When O_C–C_Si in 4H-SiC (4H, charge state +1, S = 1/2, hexagonal C and quasi-cubic Si sites, approximately Cs symmetry) is calculated with HSE06, the integrated spin density summed over all C sites is 0.73 electrons, the integrated spin density summed over all O sites is 0.02 electrons and the integrated spin density summed over all Si sites is 0.25 electrons.
We ran r2SCAN on HSE06 geometries on Mg on C's site next to Sn on C's site in C (Fd-3m) (charge +2, spin 1, about C3v symmetry) (remark: probably depends on the cell's size) and found that its integrated spin density summed over all C sites is 1.96 electrons, its integrated spin density summed over all Mg sites is 0.03 electrons and its integrated spin density summed over all Sn sites is 0.01 electrons.
We ran PBEsol on HSE06 geometries on Mg_Si–C_N in β-Si3N4 (0 charge state, spin-1/2, at the N site with 3 Si neighbors at an average distance of 1.73 Å, near-C1 symmetry) and found that its integrated spin density summed over all C sites is 0.59 electrons, its integrated spin density summed over all Mg sites is 0.05 electrons, its integrated spin density summed over all N sites is 0.29 electrons and its integrated spin density summed over all Si sites is 0.07 electrons.